First-principles data

crystal, symmetry, system, theory, remark, total magnetic moment per atom [μB per atom], experiment
EuFCl, P4/nmm, "+2% uniaxial strain along [001], other dimensions held", DFT-HSE06, -, 2.33, -
As2 La2 Mn1 S2 Zn1, #115, ε_biax = +1% in the (100) plane, DFT-r2SCAN, -, 0.00, -
Cl12 Re1 Te2, #2, +2.4% uniaxial strain parallel to [001], r2SCAN-L, -, 0.20, -
C10H6Br2CuI4N2, P-1, -, DFT-r2SCAN, -, 0.04, -
Cr2 Pt9 Ti1, #123, -, DFT-HSE06, -, 0.61, -
Fe3 Ir2 Ni6 Pd1, #25, "+2.4% equibiaxial strain in (001), other strain components zero", DFT-r2SCAN, -, 1.28, -
CrCo8, I4/mmm, -, DFT-r2SCAN, doubtful, 1.42, -
FePdS2, P-6m2, -3% uniaxial strain along [0001], OFR2, -, 0.24, -
Co1 Fe1, #67, sheared by +1.12% between the [010] and [100] axes, DFT-PBEsol, -, 2.09, "unstrained Co1 Fe1 (ordered CsCl type, Pm-3m): saturation moment per atom 2.5 μB (298 K, atomically ordered, approximate value)"
Cu3 Hf1 Mn2, #123, -, DFT-HSE06, -, 0.08, -
V2OF5, C2, -3.6% biaxial strain in the (001) plane, DFT-r2SCAN, -, 0.38, -
Er1 Ir1 Si3, #107, -0.8% uniaxial strain parallel to [001], MGGAC, -, 0.53, -